DFT results

La₅GaTe₈ (space group I4̄) by r2SCAN+rVV10 -> bandgap pressure coefficient α_P -44.9 meV/GPa, theoretical slope of E_g versus the natural logarithm of volume 2.26 eV, theoretical volume deformation potential of the minimum direct band gap 1.33 eV, bulk modulus −V(∂P/∂V) 50.3 GPa